First-principles data

According to HSE06-D3(BJ)//r²SCAN+rVV10, the etch step (*O)3Si(OH) + HF(g) + H2O(g) → (*O)2SiF(OH) + *OH + H2O(g) (HF breaking the Si-O back bond, with H2O as the proton's relay) on amorphous SiO2 with 1.4 free OH per nm² (at the Si that starts bonded to O at 1.62, O at 1.63, O at 1.65 and O at 1.66 Å, whose 1.66 Å bond breaks, 1.45 nm² cell) (remark: r2SCAN+rVV10 missed its lab check on barriers; one patch of a glass that a learned potential made; one site of one small amorphous model; the surface is metastable, as it has a lower form) has a ΔE‡ relative to the adsorbed reactants of 0.72 eV.
According to r²SCAN+rVV10, the etch step (*N)2(*NH)SiF + HF(g) → (*N)(*NH)SiF2 + *NH (HF breaking the Si-N back bond (to *N), with a neighbouring group of the surface as the proton's relay) on OH/NH-terminated β-Si<sub>3</sub>N<sub>4</sub>(0001) (6.0 OH/nm², 6.0 NH/nm²) (1.50 nm² supercell) (remark: this method missed its lab check on barriers; a higher saddle may lie on the way; a lower path may exist; the surface is metastable, as it has a lower form) has a ΔE‡ relative to the adsorbed reactants of 2.17 eV, an E(TS) − E(separated reactants) of 1.55 eV and a reverse barrier of 1.45 eV.
According to RPBE//r²SCAN+rVV10, the reaction O-H* + Cu(acac)2 → O-Cu(acac)* + Hacac (first ligand exchange) on hydroxylated α-Al2O3(0001), with 15.3 bridging OH per nm² (1.37 nm² cell) (remark: r2SCAN+rVV10 missed its lab check on barriers; a lower path may exist; the saddle may be that of another motion) has a forward reaction barrier from the adsorbed state of 1.59 eV, an apparent activation energy (TS relative to the separated reactants) of 2.08 eV, a reverse reaction barrier relative to the adsorbed product state of 0.38 eV and an overall activation energy, largest rise from any state to a later one, with desorption included of 2.08 eV.
At the r²SCAN+rVV10 level, the reaction Ga(C2H5)3(g) → Ga(C2H5)2* + C2H5* (dissociative adsorption) at two bonded surface atoms (bare Ge and bare Ge) on otherwise H-covered Ge(110) (1.36 nm² cell) (remark: this method missed its lab check on barriers; a lower path may exist) shows a forward reaction barrier from the adsorbed state of 0.16 eV, an apparent activation energy (TS relative to the separated reactants) of -0.68 eV, a reverse barrier of 1.50 eV and an energetic span of the reaction path (largest rise from any state to a later one) of 0.16 eV.
At the HSE06-D3(BJ)//r²SCAN+rVV10 with a ωB97M-V cluster correction level, the etch step (*Si)GeCl3 → *SiCl + GeCl2(g) (GeCl2 leaving; once the site has reacted with 2 Cl2) on Cl/Si<sub>0.5</sub>Ge<sub>0.5</sub>(100)-(2×1) at a coverage of one Cl on each dimer atom (at the Ge that starts bonded to Cl at 2.18, Cl at 2.18, Cl at 2.20, Cl at 2.77 and Si at 2.53 Å, whose 2.18 Å bond breaks, whose 2.53 Å bond breaks, 1.22 nm² cell) (remark: r2SCAN+rVV10 missed its lab check on barriers; a lower path may exist; includes the strain of a crowded layer; one random arrangement of the alloy) shows an activation energy of 0.45 eV.
According to rev-vdW-DF2//r²SCAN+rVV10, the etch step Cl2(g) → Cl (on the site's neighbour Si and the site's own Sn) + Cl (on the site's own Sn), with the surface's Si-Sn (the named bond) parted (the first reaction of Cl2 near the Sn-Si back bond of (*Si)2SnCl2; once the site has reacted with 1 Cl2; Sn in place of the reacting Si atom) on (2×1)-reconstructed Si(100) surface with each dimer atom capped by a single Cl (1.18 nm² supercell) (remark: r2SCAN+rVV10 missed its lab check on barriers; a higher saddle may lie on the way; another bond may react more easily; includes the strain of a crowded layer) has a ΔE‡ relative to the adsorbed reactants of 0.84 eV, an E(TS) − E(separated reactants) of 0.58 eV, a reverse barrier of 2.56 eV and an overall E<sub>a</sub> (max. rise from any state to a later state) of 0.84 eV.